Formula	Space group	Case	Functional	Calculated smallest direct gap [eV]
MoWSe2Te2	P-6m2	ε_biax = -1.2% in the (0001) plane	r2SCAN+rVV10	0.595